Calculated properties

## PbSn2HgSe4 [Cmmm, No. 65]
PET-OMat-S (machine-learned potential) results
cell volume per atom: 27.5 Å^3/atom

## B5Al3PSb7 [Pmm2, No. 25]
GGA-PBEsol results
cell volume per atom: 20.9 Å^3/atom

## Fe4Ti3Si [Im-3m, No. 229]
rSCAN results
average DOS within approximately ±0.2 eV of the Fermi level: 0.111 states/eV per atom

## Ru4Ni3 [I4/mmm]
PET-OMat-S (machine-learned potential) results
remark: without LO-TO splitting
ω_max(Γ): 259 cm^-1